Computed values

According to r²SCAN, InAu6Ti2 [#12] has a shortest Au–Au distance of 2.80 angstrom, a nearest-neighbour Au–In distance of 2.81 angstrom and a nearest-neighbour Ti–Au distance of 2.82 angstrom. According to r2SCAN+U, Li2MnHP2O8 [#4] has a nearest-neighbour H–O distance of 1.06 angstrom, a nearest-neighbour P–O distance of 1.51 angstrom, a nearest-neighbour Mn–O distance of 1.90 angstrom and a nearest-neighbour Li–O distance of 1.96 angstrom. According to r²SCAN, La3CoCu [P-1] has a nearest-neighbour La–Co distance of 2.41 angstrom and a shortest Cu–Cu distance of 2.57 angstrom. According to r2SCAN+U, Mn2K4O7 [#12] has a nearest-neighbour Mn–O distance of 1.66 angstrom and a nearest-neighbour K–O distance of 2.56 angstrom. According to r²SCAN, SrIrAs [P213] has a nearest-neighbour Ir–As distance of 2.37 angstrom and a nearest-neighbour Sr–Ir distance of 3.27 angstrom. At the r²SCAN level, Ga11PdCa [#12] shows a shortest Ga–Ga distance of 2.59 angstrom, a nearest-neighbour Pd–Ga distance of 2.59 angstrom and a nearest-neighbour Ca–Ga distance of 3.31 angstrom. At the r2SCAN+rVV10 level, KLiN2H4 [#62] shows a nearest-neighbour N–H distance of 1.02 angstrom, a nearest-neighbour Li–N distance of 2.05 angstrom and a nearest-neighbour K–N distance of 2.78 angstrom. According to r²SCAN, In3Nb13 [#38] has a shortest Nb–Nb distance of 2.77 angstrom and a nearest-neighbour Nb–In distance of 2.89 angstrom. At the r²SCAN level, Zn5Ir2Ba [#71] shows a nearest-neighbour Ir–Zn distance of 2.42 angstrom and a nearest-neighbour Ba–Ir distance of 3.50 angstrom. At the r2SCAN+U+rVV10 level, CoTlCsI4 [#11] shows a nearest-neighbour Co–I distance of 2.60 angstrom, a nearest-neighbour Tl–I distance of 3.51 angstrom and a nearest-neighbour Cs–I distance of 3.71 angstrom. At the r²SCAN level, Sn2InCu2 [#15] shows a shortest Cu–Cu distance of 2.49 angstrom, a nearest-neighbour Cu–Sn distance of 2.58 angstrom and a nearest-neighbour Cu–In distance of 2.63 angstrom. According to r2SCAN+rVV10, Ca4AsBr5 [#12] has a nearest-neighbour Ca–As distance of 2.87 angstrom and a nearest-neighbour Ca–Br distance of 2.88 angstrom. According to r²SCAN, WNb [#227] has a shortest Nb–Nb distance of 2.79 angstrom and a shortest W–W distance of 2.79 angstrom. At the r²SCAN level, SrNb4O6 [P4/mmm] shows a nearest-neighbour Nb–O distance of 2.03 angstrom and a nearest-neighbour Sr–O distance of 2.83 angstrom. According to r2SCAN+U+rVV10, UFeCl6 [#12] has a nearest-neighbour Fe–Cl distance of 2.44 angstrom and a nearest-neighbour U–Cl distance of 2.62 angstrom. According to r²SCAN, Cu2Sm2Ba4O9 [#118] has a nearest-neighbour Cu–O distance of 1.93 angstrom, a nearest-neighbour Sm–O distance of 2.25 angstrom and a nearest-neighbour Ba–O distance of 2.62 angstrom. At the r2SCAN+rVV10 level, C10H14Cl2N8O3 [#2] shows a nearest-neighbour H–N distance of 1.02 angstrom, a nearest-neighbour C–H distance of 1.08 angstrom, a nearest-neighbour C–O distance of 1.23 angstrom, a nearest-neighbour C–N distance of 1.31 angstrom and a nearest-neighbour C–Cl distance of 1.71 angstrom. At the r²SCAN level, Al2Cu3Pd [#70] shows a shortest Cu–Cu distance of 2.46 angstrom, a nearest-neighbour Cu–Al distance of 2.55 angstrom and a nearest-neighbour Pd–Cu distance of 2.58 angstrom. At the r²SCAN level, RhNi15Ge4 [#123] shows a nearest-neighbour Ni–Ge distance of 2.49 angstrom, a shortest Ni–Ni distance of 2.50 angstrom and a nearest-neighbour Ni–Rh distance of 2.51 angstrom. According to r²SCAN, NiFe3Si4 [#146] has a nearest-neighbour Fe–Si distance of 2.26 angstrom and a nearest-neighbour Ni–Si distance of 2.31 angstrom. At the r²SCAN level, RhHgAgCl6 [#163] shows a nearest-neighbour Rh–Cl distance of 2.35 angstrom, a nearest-neighbour Hg–Cl distance of 2.68 angstrom and a nearest-neighbour Ag–Cl distance of 2.76 angstrom. According to r²SCAN, RhPaTiO6 [P42nm] has a nearest-neighbour Ti–O distance of 1.94 angstrom, a nearest-neighbour Rh–O distance of 2.04 angstrom and a nearest-neighbour Pa–O distance of 2.15 angstrom. According to r²SCAN, CaS3O10 [#14] has a nearest-neighbour S–O distance of 1.43 angstrom and a nearest-neighbour Ca–O distance of 2.38 angstrom. According to r²SCAN, IrKRb2F6 [#12] has a nearest-neighbour Ir–F distance of 2.02 angstrom, a nearest-neighbour K–F distance of 2.51 angstrom and a nearest-neighbour Rb–F distance of 2.86 angstrom.